DFT results

Crystal & Symmetry & Method & ΔH_f [eV per atom] \\
\hline
Ca2TeI2 & R-3m & HSE06+D3 & -1.9 \\